Calculated properties

Q: What does G₀W₀@r2SCAN + r2SCAN+rVV10 relaxation energies give for interstitial P in MgZnSe2 (P-4m2) (an ordered alloy) (remark: a lower state may be missing; the guest may have taken a host atom's site; an unsure finite-size correction; the host's gap may be too narrow; not converged with the cell's size; not checked against measurements)?
A: The transition level ε(3+/+) measured from the VBM is 0.62 eV.

Q: What does LAK on r2SCAN geometries give for an O atom (bonded to 2 In, 1 Ga and 1 Zn at 1.88 to 2.41 Å) in amorphous In-Ga-Zn oxide (In:Ga:Zn = 2:1:2) (defect-free, quenched sample 7) (remark: such values missed their lab check; a learned potential made the glass)?
A: The ¹⁷O quadrupole coupling C_Q (eQV_zz/h) is 2.70 MHz.

Task: estimate the r2SCAN with semicore states result for an O atom (bonded to 4 Zn at 1.90 to 2.03 Å) in amorphous Ga-Zn oxide (Ga:Zn = 1:5) (defect-free, quenched sample 4) (remark: such values missed their lab check; a learned potential made the glass).
Answer: ¹⁷O quadrupole coupling C_Q (eQV_zz/h) 2.33 MHz

Task: estimate the DD-PBE0 result for F on O's site in amorphous In-Ga-Zn oxide (In:Ga:Zn = 1:3:2) (mean over sites, Fermi level at the conduction band minimum, against ½F2 and ½O2) (remark: a learned potential made the glass; not checked against measurements).
Answer: formation energy in charge state +1 0.19 eV

Task: estimate the r²SCAN result for B diffusing along the Ir(111)/TiN(111) CSL interface (N termination) (16:13 coincidence cell, rotation angle 13.9°, TiN strained by 0.8% and 0.8%) (remark: this method missed its lab check; an idealized interface).
Answer: substitutional B energy relative to the most stable B site there 0.00 eV and interstitial boron energy relative to the most stable boron state there 0.34 eV

Task: estimate the r2SCAN on HSE06 geometries result for Si on Hf's site next to Ti on Hf's site in monoclinic HfO2 (P21/c) (charge +1, spin 1/2, about C1 symmetry, nucleus: Hf with 7 O at 2.05 to 2.23 Å, 3.71 Å from the atom with the most spin) (remark: a lower, rearranged state exists).
Answer: atomic spin population (Voronoi partitioning) -0.004 electrons

Task: estimate the HSE06 result for a Sc_Al center in corundum (alumina) (charge +1, spin 1/2, about C1 symmetry, nucleus: Sc with 6 O at 1.98 to 2.12 Å, part of the defect, 4.29 Å from the atom with the most spin) (remark: not checked against measurements).
Answer: e²qQ/h of ⁴⁵Sc -18.4 MHz and EFG asymmetry (V_xx − V_yy)/V_zz 0.40

Task: estimate the r²SCAN result for the Ga_In-C_O complex in bixbyite indium oxide (charge +4, C1 symmetry, further mode above the host's phonon bands: the 5th highest of 5 calculated, largest on an O with 1 Ga and 3 In as neighbours) (remark: the defect has a further local mode, which wasn't calculated).
Answer: harmonic wavenumber 644 cm^-1

Q: What does r²SCAN give for Cl bound to the C vacancy in Ti₂AlC (P6₃/mmc, #194) (nearest neighbors of Cl: 6 Ti) (remark: not checked against measurements)?
A: The binding energy E_b between the vacancy and the Cl interstitial (zero-point vibrations omitted, positive if binding is favourable) is 2.43 eV and the vacancy trapping energy of interstitial chlorine with zero-point correction (positive when trapping is favorable) is 2.41 eV.

Task: estimate the LC-ωPBE-D3(BJ)/SMD//B3LYP-D4 result for the aqueous oxidation of the Si-Ge bond of Si(GeH3)(OH)2-GeH3 (a cluster model of SiGe) by HO2⁻ (1 further explicit water, etchant at 1 mol/L, multistep oxidation) (remark: this method missed its lab check; with so few waters the separated reactants lie too high, so the etchant seems too reactive).
Answer: complexation free energy at 25 °C (reactant complex minus separated reactants) -8.1 kJ mol⁻¹, G(TS1) − G(separated reactants) for Si–O formation at 25 °C 26.6 kJ mol⁻¹, Gibbs free energy of the intermediate (adduct) relative to the separated reactants at 25 °C -1.4 kJ mol⁻¹, Gibbs energy at 25 °C of the 2nd TS (forming bond Ge–O, breaking bonds Si–Ge and O–O, one hydrogen transfer) minus that of the separated reactants 27.2 kJ mol⁻¹ and Gibbs energy ΔG of the post-reactive complex relative to the reactants at infinite separation (25 °C) -478.4 kJ mol⁻¹

Q: What does LDA give for P42/nmc-phase ZrO₂ whose cation sites are 3.12% Be and whose O sites are 1.56% vacant, the vacancies compensating the dopant (+2% biaxial strain relative to the polar phase's (111) plane, lowest-energy orientation for this phase, one Zr₃₁BeO₆₃ SQS cell) (remark: the same calculation in r2SCAN+rVV10 missed its lab check; the tetragonal cell is distorted, and is tetragonal only on average)?
A: The energy difference from the polar Pca2_1 film, E − E_film(Pca2_1) is -26.2 meV per formula unit.

Task: estimate the RPBE//rev-vdW-DF2 result for the reaction 2 Ni(iPr-amd)2(g) + 4 [Al(CH3)2Cl]2(g) → Ni2Al3(s) + 4 Al(iPr-amd)Cl2(g) + Al(CH3)3(g) + 13 CH3(g) (iPr-amd: N,N'-diisopropylacetamidinate) (remark: this method missed its lab check, putting depositions too far uphill).
Answer: electronic contribution to the reaction energy 14.44 eV, reaction Gibbs energy at 200 °C with all gaseous species at partial pressures of 1 bar 4.76 eV, reaction Gibbs energy at 300 °C with all gaseous species at partial pressures of 1 bar 3.02 eV and reaction Gibbs energy at 400 °C with all gaseous species at partial pressures of 1 bar 1.30 eV

Task: estimate the HSE06 result for the Sb_Si-Au_Si complex in silicon (charge +1, spin 1/2, about Cs symmetry, nucleus: Sb with 3 Si at 2.53 to 2.54 Å and 1 Au at 2.61 Å, part of the defect, 4.08 Å from the atom with the most spin) (remark: the ground state is unsure; the isotropic part lacks core polarization).
Answer: principal component of the ¹²¹Sb hyperfine A tensor with the lowest absolute value -25.3 MHz, antimony-121 hyperfine interaction tensor eigenvalue of second-largest magnitude -48.8 MHz and antimony-121 hyperfine interaction principal value of greatest magnitude -51.7 MHz

Q: What does r2SCAN with a full core hole give for an O atom (neighbours Zn at 1.95 Å (which has 4 O), Zn at 2.03 Å (5 O), Zn at 2.11 Å (4 O), In at 2.19 Å (5 O); 1.75 Å from the defect) at an O vacancy (charge +2; the missing O was bonded to 1 In and 2 Zn; nearest metals Zn at 2.2 Å, In at 2.2 Å, Zn at 2.2 Å, Zn at 2.5 Å and Zn at 2.8 Å) in a-InZnO (In:Zn = 1:3) (remark: such values missed their lab check; a learned potential made the glass)?
A: The ΔE_onset (O K-edge XAS, relative to the same atom without the defect) is 0.02 eV and the shift of the intensity-weighted mean energy of the O K-edge absorption vs. the same atom with the defect absent is -0.56 eV.

Task: estimate the binary-encounter-Bethe (BEB) theory on G0W0 levels//ωB97X-D3(BJ) result for gaseous Ge(OH)(OtBu) (name: (tert-butoxo)(hydroxo)germanium) (remark: not checked against measurements).
Answer: Maxwellian electron-impact ionization rate coefficient at T_e = 2 eV 3.5e-16 m³/s, Maxwellian electron-impact ionization rate coefficient at T_e = 3 eV 3.1e-15 m³/s, Maxwellian electron-impact ionization rate coefficient at T_e = 5 eV 2.2e-14 m³/s and Maxwellian electron-impact ionization rate coefficient at T_e = 10 eV 1.2e-13 m³/s

Q: What does r²SCAN give for a Ga atom (with a share of the trapped electrons; neighbours O at 1.84, 1.94 and 2.00 Å; nearest metal Ga at 2.46 Å; 1.52 Å from the defect) at an O vacancy (charge 0; the missing O was bonded to 3 Ga; nearest metals Ga at 1.5 Å, Ga at 1.6 Å, Ga at 2.1 Å, Ga at 3.6 Å and Ga at 3.7 Å) in a-GaZnO (Ga:Zn = 5:1) (remark: a learned potential made the glass)?
A: The change in s-orbital occupation in the atomic sphere relative to the same atom in the defect-free structure is 0.11.

Q: What does r2SCAN+rVV10 give for a shorted SrNbO₃(001)/KNbO₃(001)/SrNbO₃(001) MFM stack (tetragonal P4mm ferroelectric, SrO electrode termination) (17 cation planes thick, ending in NbO2, cubic perovskite SrNbO3 strained to fit the film, started as one domain) (remark: not checked against measurements)?
A: The algebraically smaller principal strain of the electrode made commensurate with the film (compression negative) is -1.4 % and the algebraically larger principal strain of the electrode made commensurate with the film (compression negative) is -1.4 %.

Q: What does HSE06-D3(BJ) on r2SCAN+rVV10 geometries give for a bilayer of PtSSe (Se-Pt-S from the bottom) on HfS₂ in AbC CaB stacking (stacking written from the bottom layer up, anion sites capitalized, lattice mismatch fully accommodated by strain) (remark: not checked against measurements)?
A: The change in electrostatic potential from the bottom vacuum to the top vacuum is -718.4 mV.

Task: estimate the r²SCAN result for an O atom (bonded to 1 In, 1 Ga and 1 Zn; 3.13 Å from the defect) at an O vacancy holding two H (charge +2; as one H on metal and a hydroxyl; the missing O was bonded to 3 Ga; nearest metals Ga at 1.5 Å, Zn at 2.9 Å, Ga at 3.0 Å, Ga at 3.0 Å and Ga at 3.0 Å) in amorphous In-Ga-Zn oxide (In:Ga:Zn = 1:4:1) (remark: such values missed their lab check; a learned potential made the glass; includes a lasting rearrangement of the glass).
Answer: ¹⁷O quadrupole coupling C_Q (eQV_zz/h) 5.30 MHz and electric-field-gradient (EFG) asymmetry η 0.36

Q: What does r²SCAN give for O vacancy with added F near the amorphous Al₂O₃/amorphous SiO₂ interface (in the amorphous SiO₂, 0.5 Å away from interface 1) (remark: one site in one model; includes a wider rearrangement of the stack; the same calculation in HSE06 missed its lab check)?
A: The ε(+1/-1) − E_VBM, a-Al₂O₃ is 3.40 eV.

Q: What does HSE06 on r2SCAN geometries give for an O atom (bonded to 3 Ga; 2.92 Å from the defect) at an O vacancy with one H 2.9 Å away (charge -1; as H on metal; the missing O was bonded to 3 Ga; the metals nearest to the vacant site are Ga at 1.3 Å, Ga at 1.6 Å, Ga at 2.6 Å, Ga at 3.5 Å and Ga at 3.5 Å) in amorphous Ga2O3 (remark: such values missed their lab check; a learned potential made the glass; metals trap two of the electrons)?
A: The ¹⁷O quadrupole coupling C_Q (eQV_zz/h) is 6.69 MHz.

Task: estimate the binary-encounter-Bethe (BEB) theory on G0W0 levels//ωB97X-D3(BJ) result for gaseous ScPhCl2 (name: dichloro(phenyl)scandium) (remark: not checked against measurements).
Answer: 70 eV total electron ionisation (EI) cross-section 24.2 Å², 100 eV total electron ionisation (EI) cross-section 23.3 Å², 200 eV total electron ionisation (EI) cross-section 18.2 Å², 500 eV total electron ionisation (EI) cross-section 10.5 Å² and 1000 eV total electron ionisation (EI) cross-section 6.37 Å²

Task: estimate the GGA-PBEsol result for the band of the antisymmetric Ir-O stretch of O bonded to three Ir (2 modes per cell) at the reacting site after the step OH* → O* + H* (earlier: OH is adsorbed alone) on pristine Ir(111) (1.0 nm² supercell) (remark: such values missed their lab check in r2SCAN+rVV10; the product may have lower forms).
Answer: mean harmonic wavenumber weighted by IR intensity 367 cm^-1

Task: estimate the HSE06 result for the N_O-Al_Si complex in alpha-quartz silica (ground-state configuration in each charge state) (remark: the pair may not be bound; not checked against measurements).
Answer: defect relaxation volume in charge state -1 at E_F = E_VBM 12.9 Å³ and relaxation volume (charge state -1, electron reservoir at the CBM) -3.9 Å³

Task: estimate the r2SCAN+rVV10 on rev-vdW-DF2 geometries result for an ordered monolayer of the amine C4H11N (R-NH2 → RNH2*, R = butyl) on bare WC(0001), ending in W (4.55 molecules per nm², 1 per cell) (remark: this kind of calculation missed its lab check; such changes were mostly too negative).
Answer: change in work function after coating (Δφ) -2.93 eV

Q: What does r²SCAN give for an O atom (bonded to 2 In and 1 Ga; 1.91 Å from the defect) at interstitial H (charge -1; as a hydroxyl; nearest metals In at 2.4 Å, In at 2.7 Å, In at 2.8 Å, Ga at 2.9 Å and In at 3.4 Å) in amorphous multicomponent oxide with In, Ga and Zn cations in a mole ratio of 10:1:1 (remark: not checked against measurements; a learned potential made the glass; the structure isn't a minimum in HSE06; it may ionize in a larger cell; metals trap two of the electrons, and in HSE06 such forms are almost never as stable as charge +1; includes a lasting rearrangement of the glass; without the cell's charged background, about 0.2 eV higher per unit of positive charge; with the core hole its sign may differ)?
A: The initial-state O 1s binding energy relative to the average for oxygen in the defect-free film is 0.10 eV and the initial-state O 1s core-level binding energy shift relative to the same atom in the defect-free structure is 0.20 eV.

Task: estimate the HSE06 on r2SCAN geometries result for an O atom (bonded to 4 Zn; 3.27 Å from the defect) at interstitial H (charge -1; as H on metal; nearest metals Zn at 1.7 Å, Zn at 1.8 Å, Zn at 2.2 Å, Zn at 2.7 Å and Zn at 2.7 Å) in amorphous In-Zn oxide (In:Zn = 1:5) (remark: such values missed their lab check; a learned potential made the glass; usually not the lowest form at this charge).
Answer: ¹⁷O quadrupole coupling C_Q (eQV_zz/h) 2.67 MHz

Q: What does r2SCAN+rVV10 give for the reaction N-Si(SiCl3)(NH2)2* + NH3 → N-Si(NH2)3* + SiHCl3 (co-reactant's ligand exchange; following N-H* + Si2Cl6 → N-Si(SiCl3)Cl2* + HCl and then N-Si(SiCl3)Cl2* + NH3 → N-Si(SiCl3)Cl(NH2)* + HCl and then N-Si(SiCl3)Cl(NH2)* + NH3 → N-Si(SiCl3)(NH2)2* + HCl; the grafted Si is bonded to one NH of the surface; SiCl3 = trichlorosilyl) on β-Si3N4(0001) with 6.0 NH2 and 6.0 NH per nm² (1.50 nm² cell)?
A: The E_HOMO (slab, vs. vacuum, before reaction) is -4.96 eV, the E_LUMO of the slab vs. vacuum (before the step) is -1.11 eV, the highest occupied level of the slab relative to the vacuum level after the reaction and removal of any gaseous product is -4.38 eV and the energy of the slab's lowest unoccupied state relative to the vacuum level after reaction and removal of any gas-phase product is -0.70 eV.

Q: What does HSE06 give for the Sc_Zr-Nb_Zr complex in monoclinic zirconia (P2₁/c, #14) (charge +1, spin 1/2, about C1 symmetry, nucleus: Sc with 7 O at 2.12 to 2.31 Å, part of the defect, 2.2 Å from the atom with the most spin) (remark: not checked against measurements; a lower, rearranged state exists)?
A: The e²qQ/h of ⁴⁵Sc is 14.4 MHz and the EFG asymmetry (V_xx − V_yy)/V_zz is 0.20.

Task: estimate the r²SCAN result for F on O's site in amorphous In-Ga-Zn oxide (In:Ga:Zn = 5:1:3) (remark: a learned potential made the glass; not checked against measurements; a lower hop is often missed; one hop doesn't show how mobile it is).
Answer: SD of the lowest hop barrier over sites, F hopping at charge +1 0.59 eV

Q: What does r2SCAN + Landauer transport give for Ag solute at the bcc Mo Σ17(530)[001] STGB (solute in place of Mo, solute density per area 3.46 nm⁻²) (remark: this method missed its lab check on pure metals' clean boundaries; may not be converged)?
A: The solute-induced increase in specific grain boundary resistance is 0.065 fΩ m², the area-specific resistance is 0.925 fΩ m², the R̄ is 52.6 % and the G/A (Landauer) is 0.5685 ×10¹⁵ S/m².

Task: estimate the BEEF-vdW on rescaled rev-vdW-DF2 geometries result for inward diffusion of S at the Si-terminated MnP-type RhSi(011) surface (lattice setting b < a < c, 1.3 × 10¹⁴ S atoms/cm², initial state the most stable site at depth ≤ 2.15 Å, final state the most stable site at depth 2.15–4.3 Å) (remark: not checked against measurements; metastable, as a structure with a displaced host atom lies over 1 eV lower; a whole plane shifted sideways, so it may depend on the slab's size; a lower route may have been missed; the saddle leads to a state with a displaced host atom; not the effective barrier, as the route passes a lower minimum that would trap the atom).
Answer: transition-state energy relative to the initial state, excluding zero-point energy 1.77 eV